Computed values

OsPr₃I₃ (space group P2₁/m), Mössbauer signal from 189Os nuclei
functional: r²SCAN+rVV10
isomer shift against a source of ¹⁸⁹Ir (Os): -2.82 mm/s

ScFeOs (space group Imma), 189Os Mössbauer spectrum
functional: DFT (r2SCAN)
isomer shift against a source of ¹⁸⁹Ir (Os): -1.70 mm/s

Sr₂CmOsO₆ (space group P2₁/c), Mössbauer signal from 189Os nuclei
functional: DFT (r2SCAN)
isomer shift against a source of ¹⁸⁹Ir (Os): -0.01 mm/s

OsAmSr₂O₆ (space group P2₁/c), Mössbauer signal from 189Os nuclei
functional: DFT (r2SCAN)
isomer shift against a source of ¹⁸⁹Ir (Os): 0.19 mm/s